Computed values

TiSnGe2Se6 (R3, no. 146) by r²SCAN+rVV10 -> theoretical energy gap of a single layer in vacuum 0.75 eV